PBEsol run on Cu (fcc) sigma-3 (111)[1-10] symmetric tilt grain boundary containing Sb, areal solute density 1/0.66 nm⁻² (remark: only its sign in r2SCAN was checked against measurements) finished: ΔW_sep per solute atom (Rice-Wang), solute at the most stable site of either fracture surface, negative for embrittlement = -1.81 eV